Calculated properties

ReMoSe$_4$ in Cmm2, #35
functional: SCAN+rVV10
atomic volume: 20.8 Å^3/atom

CuCd2GaS4 in I-42m, -0.5% uniaxial strain along [001]
functional: DFT-HSE06
lattice parameter a: 5.616 Å
c lattice constant: 11.21 Å
ρ$_{calc}$: 4.568 g/cm3
average distance from each atom to its closest neighbor: 2.367 Å
shortest S–X distance (X in the first shell): 2.299 Å
maximum distance from S to its first-shell neighbors: 2.532 Å

BaGeAs2O8 in C2/m
functional: AM05
atomic volume: 14.0 Å^3/atom

Ru$_3$Te$_2$ in R32, #155
functional: DFT-r2SCAN
computed band gap E$_g$: 0.00 eV